DFT results

Crystal	Case	Theory	Remark	Result
clean TiN(100)	Si atom (in SiH3; bonded to 3 H, and to 2 Ti of the surface) of the adsorbed product of the step Si2H6 → SiH3* + SiH3*, adsorption density 0.86 nm⁻²	PBEsol ΔSCF on r2SCAN+rVV10 geometries	its lab check passed, but had no case like this; the product may have lower forms	E_B(Si 2p3/2) (E_F = 0, calibrated to one experimental line) 99.94 eV
Si(100)-2×1 surface saturated with H–Si–Si–OH dimers, all oriented the same way within a row	surface Si atom (bonded to 3 Si, and to O of the adsorbate; 1.6 Å below the adsorbate-free surface's top heavy atom) beside reacted Ti(OMe)4 (turned into C4H13O5Ti (with OH from the slab, on Si)), adsorption density 0.85 nm⁻²	HSE06 ΔSCF on r2SCAN+rVV10 geometries	its lab check passed, but had no case like this; the surface is metastable, as it has a lower form; other products may be lower	Si 2p3/2 binding energy (referenced to the vacuum level of the adsorbate-free surface, calibrated to one measured line) 104.79 eV; Si 2p3/2 chemical shift referenced to the substrate's own Si 2p3/2 line 1.11 eV
pristine (001) facet of C54-type TiSi2	Si atom (in CH3Cl2Si; bonded to C and 2 Cl, and to Si of the surface) of reacted SiMeCl3 (split into CH3Cl2Si (on Si and Ti) and Cl (on Ti)), adsorption density 0.64 nm⁻²	RPBE ΔSCF on r2SCAN+rVV10 geometries	its lab check passed, but had no case like this; the thin slab distorts; the surface is metastable, as it has a lower form; other products may be lower	E_B(Si 2p3/2) (E_F = 0, calibrated to one experimental line) 101.61 eV; Si 2p3/2 chemical shift referenced to the substrate's own Si 2p3/2 line 2.53 eV
fluorinated monoclinic HfO2(001), with 7.6 bridging F per nm²	Si atom (bonded to 2 N and 2 C) of intact adsorbed SiMe2(NMe2)2, coverage 0.95 per nm²	HSE06 ΔSCF on r2SCAN+rVV10 geometries	its lab check passed, but had no case like this; one of several forms of this termination; the surface is metastable, as it has a lower form	Si 2p3/2 binding energy (referenced to the vacuum level of the adsorbate-free surface, calibrated to one measured line) 106.73 eV
(0001) face of wurtzite-structure ZnO after hydroxylation, carrying 5.6 OH bridges per nm²	Si atom (in SiH3; bonded to 3 H, and to O of the surface) of reacted SiH4 (split into SiH3 (on O) and H (on Zn)), adsorption density 0.92 nm⁻²	PBEsol ΔSCF on r2SCAN+rVV10 geometries	its lab check passed, but had no case like this; the slab has an unscreened polarization field; the slab's own field lowers the top's lines by roughly 0.2 eV against the substrate's; other products may be lower	Si 2p3/2 binding energy (referenced to the vacuum level of the adsorbate-free surface, calibrated to one measured line) 103.86 eV
clean Si0.5Ge0.5(100)-p(2×2) with buckled dimers	surface Si atom (bonded to 2 Si and Ge, and to Si of the adsorbate; 0.5 Å below the adsorbate-free surface's top heavy atom) beside reacted Si2H6 (split into SiH3 (on Si) and SiH3 (on Ge)), adsorption density 0.82 nm⁻²	PBEsol ΔSCF on r2SCAN+rVV10 geometries	its lab check passed, but had no case like this; one random arrangement of the alloy; other products may be lower	Si 2p3/2 binding energy (referenced to the vacuum level of the adsorbate-free surface, calibrated to one measured line) 104.19 eV; Si 2p3/2 chemical shift referenced to the substrate's own Si 2p3/2 line -0.11 eV
bare (0001)-oriented β-Si3N4 surface	surface Si atom (bonded to 3 N, and to F of the adsorbate; 0.2 Å below the adsorbate-free surface's top heavy atom; one of 3 alike) beside reacted NF3 (split into N (on N) and 3 × F (on Si)), adsorption density 0.67 nm⁻²	r2SCAN ΔSCF on r2SCAN+rVV10 geometries	its lab check passed, but had no case like this; the surface is metastable, as it has a lower form; other products may be lower	Si 2p3/2 binding energy (referenced to the vacuum level of the adsorbate-free surface, calibrated to one measured line) 107.35 eV; Si 2p3/2 chemical shift referenced to the substrate's own Si 2p3/2 line 0.54 eV; Si 2p3/2 core-level shift excluding final-state screening, relative to the same line of the substrate 0.14 eV; final-state component of the Si 2p3/2 CLS (referenced to the substrate line) 0.40 eV
clean NiSi(010) slab (Miller indices referred to the Pnma cell with b shortest)	surface Si atom (bonded to 4 Ni and Si, and to O of the adsorbate; level with the adsorbate-free surface's top heavy atom) beside intact adsorbed AlMe2(OiPr), adsorption density 0.44 nm⁻²	r2SCAN ΔSCF on r2SCAN+rVV10 geometries	its lab check passed, but had no case like this; the thin slab distorts; the surface is metastable, as it has a lower form; at best metastable, as a reacted form is lower	E_B(Si 2p3/2) (E_F = 0, calibrated to one experimental line) 100.11 eV; Si 2p3/2 chemical shift referenced to the substrate's own Si 2p3/2 line 0.55 eV; Si 2p3/2 core-level shift excluding final-state screening, relative to the same line of the substrate 0.34 eV; final-state component of the Si 2p3/2 CLS (referenced to the substrate line) 0.21 eV
distorted form of the adsorbate-free c-TaN(100) surface	Si atom (bonded to 4 F, and to N and Ta of the surface) of intact adsorbed SiF4, adsorption density 0.65 nm⁻²	PBEsol ΔSCF on r2SCAN+rVV10 geometries	its lab check passed, but had no case like this; the thin slab distorts; the surface is metastable, as it has a lower form; partly dissociated, with a bond stretched by over 18%; the slab is probably too thin, so it may be 0.4 eV off	E_B(Si 2p3/2) (E_F = 0, calibrated to one experimental line) 102.44 eV
pristine Ir(111)	Si atom (in a molecule with no bond to the surface; bonded to N and 3 C; one of 2 alike) of intact adsorbed SiMe3(NHSiMe3), adsorption density 0.98 nm⁻²	r2SCAN ΔSCF on r2SCAN+rVV10 geometries	its lab check passed, but had no case like this; at best metastable, as a reacted form is lower	E_B(Si 2p3/2) (E_F = 0, calibrated to one experimental line) 99.73 eV
bare CoSi2(111), ending in a Si-Co-Si trilayer	Si atom (in Br2Si; bonded to 2 Br, and to Co and Si of the surface) of reacted SiBr4 (split into Br2Si (on Co and Si) and 2 × Br (on Co and Si)), coverage 0.91 per nm²	r2SCAN ΔSCF on r2SCAN+rVV10 geometries	its lab check passed, but had no case like this; other products may be lower	E_B(Si 2p3/2) (E_F = 0, calibrated to one experimental line) 100.56 eV; Si 2p3/2 chemical shift referenced to the substrate's own Si 2p3/2 line 1.17 eV; Si 2p3/2 core-level shift excluding final-state screening, relative to the same line of the substrate 1.23 eV; final-state component of the Si 2p3/2 CLS (referenced to the substrate line) -0.06 eV
bare Cu2O(111)	Si atom (in C3H9Si; bonded to 3 C, and to O of the surface) of reacted SiMe3Cl (split into C3H9Si (on Cu and O) and Cl (on Cu)), coverage 0.81 per nm²	PBEsol ΔSCF on r2SCAN+rVV10 geometries	its lab check passed, but had no case like this; another termination may be more stable; the surface is metastable, as it has a lower form; includes a rearrangement of the slab; other products may be lower	Si 2p3/2 binding energy (referenced to the vacuum level of the adsorbate-free surface, calibrated to one measured line) 106.23 eV